Simulation summary

## bare α-Al2O3(0001), ordered monolayer of the alcohol C8H18O (R-OH → RO* + H*, R = octyl, H* on a surface anion), 5.11 molecules per nm², 1 per cell
rev-vdW-DF2 results
number of gauche bonds in the tails: 0 per cell
mean number of bonds to the surface: 1 per molecule
bond length from the molecule's O to the surface's Al: 1.71 Å

## (0001) surface of β-Si₃N₄ with OH and NH coverages of 6.0 and 6.0 nm⁻², ordered monolayer of the silanetriol C4H12O3Si (O-H* + R-Si(OH)3 → O-Si(OH)2R* + H2O, R = butyl), 2-molecule cell, 4 molecules/nm²
rev-vdW-DF2 results
remark: the silanes aren't cross-linked
number of gauche bonds in the tails: 0 per cell
mean number of bonds to the surface: 1 per molecule
mean bond length from the molecule's Si to the surface's O: 1.65 Å

## bare (110)-oriented tungsten surface, ordered monolayer of the alkyne C6H10 (R-C≡CH → RCC* + ½ H2, R = butyl), 1-molecule cell, 3.54 molecules/nm²
rev-vdW-DF2 results
number of gauche bonds in the tails: 0 per cell
mean number of bonds to the surface: 6 per molecule
mean bond length from the molecule's C to the surface's W: 2.22 Å

## bare (110)-oriented molybdenum surface, ordered monolayer of the thiol C12H26S (R-SH → RS* + ½ H2, R = dodecyl), 1-molecule cell, 3.58 molecules/nm²
rev-vdW-DF2 results
number of gauche bonds in the tails: 0 per cell
mean number of bonds to the surface: 3 per molecule
mean bond length from the molecule's S to the surface's Mo: 2.47 Å

## clean (100) facet of TiN, ordered monolayer of the phosphonic acid C10H6F17O3P (R-PO(OH)2 → RPO3H* + ½ H2, R = 1H,1H,2H,2H-perfluorodecyl), 2-molecule cell, 3.74 molecules/nm²
rev-vdW-DF2 results
number of gauche bonds in the tails: 2 per cell
mean number of bonds to the surface: 2.5 per molecule
mean bond length from the molecule's O to the surface's Ti: 2.23 Å

## adsorbate-free monoclinic HfO₂(1̄11) surface, ordered monolayer of the sulfonic acid C8H18O3S (R-SO3H → RSO3* + H*, R = octyl, H* on a surface anion), 1-molecule cell, 2.29 molecules/nm²
rev-vdW-DF2 results
number of gauche bonds in the tails: 0 per cell
mean number of bonds to the surface: 2 per molecule
mean bond length from the molecule's O to the surface's Hf: 2.21 Å

## bare Cu(111), ordered monolayer of the carboxylic acid C13H26O2 (R-COOH → RCOO* + ½ H2, R = dodecyl), 4.55 molecules per nm², 1 per cell
rev-vdW-DF2 results
number of gauche bonds in the tails: 0 per cell
mean number of bonds to the surface: 2 per molecule
mean bond length from the molecule's O to the surface's Cu: 2.00 Å

## bare (0001)-oriented ruthenium surface, ordered monolayer of the phosphonic acid C11H26NO3P (R-PO(OH)2 → RPO3H* + ½ H2, R = 11-aminoundecyl), 1-molecule cell, 3.97 molecules/nm²
rev-vdW-DF2 results
number of gauche bonds in the tails: 0 per cell
mean number of bonds to the surface: 3 per molecule
mean bond length from the molecule's O to the surface's Ru: 2.25 Å